Calculated properties

Randomly placed Si atoms on Ni sites in NiSi2 (space group Fm-3m) (2.9 per 100 lattice sites, or 9% of the Ni sites) was studied in PBEsol, where its RMS atomic displacement from lattice sites equals 0.10 angstrom and its largest principal strain against the perfect crystal at equal volume (in any cell, uncertain by up to 2 points) equals 1.5 %.
Within PBEsol, antisite disorder in Al3Sc (space group Pm-3m) (long-range order parameter 0.90, where 1 is ordered and 0 random) is found to have an RMS atomic displacement from lattice sites of 0.04 angstrom and a largest principal strain against the perfect crystal at equal volume (in any cell, uncertain by up to 2 points) of 0.1 %.
Within PBEsol, randomly placed Al atoms on Hf sites in HfAl3 (space group I4/mmm) (DO22 structure, 6.2 defects/100 lattice sites = 25% of Hf positions) is found to have an RMS atomic displacement from lattice sites of 0.07 angstrom and a largest principal strain against the perfect crystal at equal volume (in any cell, uncertain by up to 2 points) of 2.8 %.
Within PBEsol, randomly placed interstitial N atoms in copper dialuminide (space group I4/mcm) (concentration of 11.9 per 100 host sites) (remark: a cell changed shape, which a film might not allow) is found to have an RMS atomic displacement from lattice sites of 0.11 angstrom, a largest principal strain against the perfect crystal at equal volume (in any cell, uncertain by up to 2 points) of 3.3 % and an average CN (interstitial–Al) of 4.
Randomly placed Si atoms on Mo sites in molybdenum disilicide (space group I4/mmm) (defect-to-lattice-site ratio 12.2:100, corresponding to 37% of the molybdenum positions) was studied in PBEsol (remark: the lattice partly rebuilt itself on relaxing), where its RMS atomic displacement from lattice sites equals 0.36 angstrom and its largest principal strain against the perfect crystal at equal volume (in any cell, uncertain by up to 2 points) equals 2.5 %.
Within PBEsol, randomly placed Co atoms on Si sites in cobalt monosilicide (space group P213) (24% of Si sites or 12.0 defects per 100 total sites, initial magnetic moments parallel) is found to have an RMS atomic displacement from lattice sites of 0.10 angstrom and a largest principal strain against the perfect crystal at equal volume (in any cell, uncertain by up to 2 points) of 0.8 %.
Within PBEsol, randomly placed Ta vacancies in tantalum nitride (space group P-6m2) (defect-to-lattice-site ratio 11.8:100, corresponding to 24% of the tantalum positions) (remark: a cell changed shape, which a film might not allow) is found to have an RMS atomic displacement from lattice sites of 0.25 angstrom and a largest principal strain against the perfect crystal at equal volume (in any cell, uncertain by up to 2 points) of 3.5 %.
Randomly placed P atoms on Si sites in TiSi2 (space group Fddd) (6.2 per 100 lattice sites, or 9% of the Si sites) was studied in PBEsol, where its RMS atomic displacement from lattice sites equals 0.04 angstrom and its largest principal strain against the perfect crystal at equal volume (in any cell, uncertain by up to 2 points) equals 0.2 %.
Randomly placed interstitial N atoms in nickel monosilicide (space group Pnma) (concentration of 6.2 per 100 host sites) was studied in PBEsol (remark: a cell changed shape, which a film might not allow), where its RMS atomic displacement from lattice sites equals 0.17 angstrom, its largest principal strain against the perfect crystal at equal volume (in any cell, uncertain by up to 2 points) equals 6.1 %, its average CN (interstitial–Si) equals 2 and its average CN (interstitial–Ni) equals 3.
Within PBEsol, randomly placed P atoms on Ta sites in tantalum (space group Im-3m) (concentration of 6.0 per 100 host sites) is found to have an RMS atomic displacement from lattice sites of 0.19 angstrom and a largest principal strain against the perfect crystal at equal volume (in any cell, uncertain by up to 2 points) of 1.6 %.
Randomly placed Os vacancies in Os2Al3 (space group I4/mmm) (6.0 per 100 lattice sites, or 15% of the Os sites) was studied in PBEsol, where its RMS atomic displacement from lattice sites equals 0.11 angstrom and its largest principal strain against the perfect crystal at equal volume (in any cell, uncertain by up to 2 points) equals 0.8 %.
Randomly placed Si atoms on Mo sites in dimolybdenum nitride (space group I41/amd) (defect-to-lattice-site ratio 12.0:100, corresponding to 18% of the molybdenum positions) was studied in PBEsol (remark: the perfect host distorts too; even the perfect host changes shape in PBEsol, so it may not keep this structure; a cell changed shape, which a film might not allow), where its RMS atomic displacement from lattice sites equals 0.22 angstrom and its largest principal strain against the perfect crystal at equal volume (in any cell, uncertain by up to 2 points) equals 5.2 %.
Randomly placed Al atoms on Ni sites in nickel monoaluminide (space group Pm-3m) (defect-to-lattice-site ratio 11.8:100, corresponding to 24% of the nickel positions) was studied in PBEsol (remark: a cell changed shape, which a film might not allow), where its RMS atomic displacement from lattice sites equals 0.26 angstrom and its largest principal strain against the perfect crystal at equal volume (in any cell, uncertain by up to 2 points) equals 5.9 %.